| Formula | Space group | Case | Method | Remark | Result |
|---|---|---|---|---|---|
| Al2O3 on GaAs(001) (As-term.) | - | As atom (bonded to 1 Al at 2.33 Å and 2 Ga at 2.38 to 2.41 Å; 3.8 Å from the defect's centre; 1.1 Å into the GaAs from the interface) at an As dangling bond (backed by two Ga) (charge -1; 0.5 Å into the GaAs from the interface) in a stack | HSE06 ΔSCF | atoms' shifts narrowly missed their lab check; one small model of the interface | As 3d binding energy shift with respect to the same atom without the defect -0.32 eV |
| zinc-blende GaAs | F-43m | Cu on Ga's site next to interstitial H, charge -1, atom: As with 1 Cu at 2.32 Å and 3 Ga at 2.42 Å, 2.3 Å from the defect | PBEsol ΔSCF on r2SCAN geometries | such values missed their lab check; one k-point can split like atoms by about 0.3 eV | As 3d core-level shift (CLS) referenced to the ideal bulk crystal -0.60 eV |
| Al2O3 on As-terminated In0.5Ga0.5As(001) | - | As atom (bonded to 1 Ga at 2.41 Å, 1 Al at 2.56 Å and 1 In at 2.69 Å; 4.2 Å from the defect's centre; 0.6 Å into the In0.5Ga0.5As from the interface) at an As dangling bond (backed by one As, one Ga and one In) with S in place of the As (charge -2; 1.0 Å into the In0.5Ga0.5As from the interface) in a stack | HSE06 ΔSCF | atoms' shifts narrowly missed their lab check; one small model of the interface; the alloy is an ordered stand-in; includes a wider rearrangement of the stack | As 3d binding energy shift with respect to the same atom without the defect -1.19 eV |
| CuAu-I ordered InGaAs2 | - | (Si_In–Zn_Ga) defect complex, In and Ga in alternate (001) planes (the real alloy is mostly random), charge 0, atom: As with 1 Si at 2.39 Å, 1 Ga at 2.52 Å, 1 Zn at 2.54 Å and 1 In at 2.65 Å, 2.4 Å from the defect | HSE06 ΔSCF on r2SCAN geometries | such values missed their lab check; one k-point can split like atoms by about 0.3 eV | As 3d core-level shift (CLS) referenced to the ideal bulk crystal 0.17 eV |
| alpha-GaN | - | (As_N–v_Ga) defect complex, charge -3, atom: As with 3 Ga at 2.32 to 2.33 Å and 3 N at 2.88 to 2.92 Å, part of the defect | r2SCAN ΔSCF | such values missed their lab check | As 3d XPS chemical shift vs. As on the Ga site (q = +2) -6.74 eV; initial-state contribution to the As 3d core-level shift relative to substitutional As on the Ga site in charge state +2 -6.66 eV; final-state relaxation contribution to the As 3d BE shift (reference: As on the Ga sublattice at charge +2) -0.08 eV |
| 4H-SiC | - | (As_Si–B_Si) defect complex, 4H polytype, charge 0, on the Si site with 4 C at 1.88 to 1.89 Å and the Si site with 4 C at 1.89 to 1.90 Å, atom: As with 4 C at 1.93 to 1.94 Å, part of the defect | HSE06 ΔSCF on r2SCAN geometries | such values missed their lab check | As 3d XPS chemical shift vs. As on the Si site (q = +1) -0.52 eV |
| zinc-blende CdTe | F-43m | As on Te's site next to interstitial H, charge 0, atom: As with 1 H at 1.54 Å and 3 Cd at 2.62 Å, part of the defect | HSE06 ΔSCF on r2SCAN geometries | such values missed their lab check | As 3d XPS chemical shift vs. As on the Te site (q = -1) 1.12 eV |